With DFT (r2SCAN), we obtain for Pd$_2$HfSb [P6$_3$/mmc, hexagonal] an ε″ (interband, 3 eV) of 15 and an ε″ (interband, 5 eV) of 8.4.
With DFT (r2SCAN), we obtain for Ag$_6$Zn$_6$Sn [Immm, orthorhombic] an ε″ (interband, 0.5 eV) of 93, an ε″ (interband, 0.75 eV) of 86, an ε″ (interband, 1 eV) of 60, an ε″ (interband, 1.25 eV) of 49, an ε″ (interband, 1.5 eV) of 52 and an ε″ (interband, 2 eV) of 28.
With DFT (r2SCAN), we obtain for Ca$_2$Pd$_6$InB [C2/m, monoclinic] an ε″ (interband, 0.5 eV) of 35, an ε″ (interband, 0.75 eV) of 30, an ε″ (interband, 1 eV) of 26, an ε″ (interband, 1.25 eV) of 23, an ε″ (interband, 1.5 eV) of 17 and an ε″ (interband, 2 eV) of 22.
With DFT (r2SCAN), we obtain for TaIr$_3$In$_2$ [P4/mmm, tetragonal] an ε″ (interband, 3 eV) of 14 and an ε″ (interband, 5 eV) of 9.8.
With DFT (r2SCAN), we obtain for Pd$_5$AgZn$_4$ [P4/mmm, tetragonal] an ε″ (interband, 0.5 eV) of 28, an ε″ (interband, 0.75 eV) of 18, an ε″ (interband, 1 eV) of 15, an ε″ (interband, 1.25 eV) of 15, an ε″ (interband, 1.5 eV) of 15 and an ε″ (interband, 2 eV) of 12.
Calculations on La$_5$Rh$_2$Au$_5$ [C2/m, monoclinic] with DFT (r2SCAN) yield an ε″ (interband, 0.5 eV) of 78, an ε″ (interband, 0.75 eV) of 48, an ε″ (interband, 1 eV) of 32, an ε″ (interband, 1.25 eV) of 23, an ε″ (interband, 1.5 eV) of 18 and an ε″ (interband, 2 eV) of 16.
With DFT (r2SCAN), we obtain for Li$_7$Mg [Fm-3m, cubic] an ε″ (interband, 0.5 eV) of 44, an ε″ (interband, 0.75 eV) of 11, an ε″ (interband, 1 eV) of 4.3, an ε″ (interband, 1.25 eV) of 2.2, an ε″ (interband, 1.5 eV) of 1.4 and an ε″ (interband, 2 eV) of 1.6.
With r2SCAN+rVV10, we obtain for Ba$_2$CuAgP$_2$ [P-6m2, hexagonal] an ε″ (interband, 0.5 eV) of 0.02, an ε″ (interband, 0.75 eV) of 0.03, an ε″ (interband, 1 eV) of 0.45, an ε″ (interband, 1.25 eV) of 1.5, an ε″ (interband, 1.5 eV) of 3.1 and an ε″ (interband, 2 eV) of 13.
With DFT (r2SCAN), we obtain for Mn$_5$Ge [Cmmm, orthorhombic] an ε″ (interband, 0.5 eV) of 58, an ε″ (interband, 0.75 eV) of 40, an ε″ (interband, 1 eV) of 30, an ε″ (interband, 1.25 eV) of 27, an ε″ (interband, 1.5 eV) of 19 and an ε″ (interband, 2 eV) of 17.
Calculations on Sc3Sb2O2 [C2/m] with DFT (r2SCAN) yield an ε″ (interband, 3 eV) of 12 and an ε″ (interband, 5 eV) of 7.2.
Calculations on La3Y [Cmmm] with DFT (r2SCAN) yield an ε″ (interband, 0.5 eV) of 104, an ε″ (interband, 0.75 eV) of 72, an ε″ (interband, 1 eV) of 54, an ε″ (interband, 1.25 eV) of 41, an ε″ (interband, 1.5 eV) of 30 and an ε″ (interband, 2 eV) of 22.
With DFT (r2SCAN), we obtain for ordered W$_{0.2}$Mo$_{0.8}$ [I4/m, tetragonal] an ε″ (interband, 0.5 eV) of 19, an ε″ (interband, 0.75 eV) of 21, an ε″ (interband, 1 eV) of 21, an ε″ (interband, 1.25 eV) of 19, an ε″ (interband, 1.5 eV) of 21 and an ε″ (interband, 2 eV) of 30.
With DFT (r2SCAN), we obtain for LiNb$_2$O$_5$ [Cmcm, orthorhombic] an ε″ (interband, 3 eV) of 0.01 and an ε″ (interband, 5 eV) of 1.8.
Calculations on LaPd$_2$BiSb [P4/nmm, tetragonal] with DFT (r2SCAN) yield an ε″ (interband, 3 eV) of 10 and an ε″ (interband, 5 eV) of 8.1.
Calculations on MgZn2-type BaMg$_2$ with DFT (r2SCAN) yield an ε″ (interband, 3 eV) of 6.3 and an ε″ (interband, 5 eV) of 1.8.
Calculations on Mo$_3$OsBe$_8$ [P3m1, trigonal] with DFT (r2SCAN) yield an ε″ (interband, 0.5 eV) of 68, an ε″ (interband, 0.75 eV) of 56, an ε″ (interband, 1 eV) of 42, an ε″ (interband, 1.25 eV) of 39, an ε″ (interband, 1.5 eV) of 27 and an ε″ (interband, 2 eV) of 27.